First-principles data

With ωB97M-V//ωB97X-D3(BJ), we obtain for the dissociation of gaseous ZrCl3(NH2)⁻ into ZrCl3 and NH2⁻ (remark: not checked against measurements) a 0 K dissociation energy of 4.67 eV.
With optB88-vdW//rev-vdW-DF2, we obtain for the loss of one N(CH3)2 ligand from Al(N(CH3)2)2(Me-amd)* to give Al(N(CH3)2)(Me-amd)* + N(CH3)2* on IrAl(110) (Al/Ir-terminated) (Me-amd: N,N'-dimethylacetamidinate) (remark: this method puts whole depositions too far uphill) a surface reaction energy ΔE, each adsorbate in its own cell of -0.14 eV.
With r2SCAN+rVV10, we obtain for one CH4 molecule in amorphous Si40C44H60 (SiC:H, [H] = 42 at.%) (bottleneck of the migration path in one cell (ring of 10 Si, 10 C), centred 1.29 Å from the nearest unperturbed host atom, with a shortest contact of 1.69 Å between H and H) (remark: not checked against measurements; the glass is a bond-switching model) a permeation activation energy E_P (maximum along the most favorable pathway through the glass, measured from the free gas) of 2.67 eV, an energy barrier for diffusion along the easiest path through the glass (highest point minus lowest-energy site) of 2.55 eV and a ZPE correction to the permeation barrier of 0.16 eV.
Calculations on the etch step CCl4(g) → CCl (on 3 Si) + 3 Cl (each on 1 Si), with the surface's Si-Si parted (CCl4 breaking its C-Cl bond) on clean Si(100)-p(2×2) with buckled dimers (cell area 1.18 nm²) with RPBE//r2SCAN+rVV10 (remark: not checked against measurements) yield an energy change from the separated reactants to the product of -4.83 eV.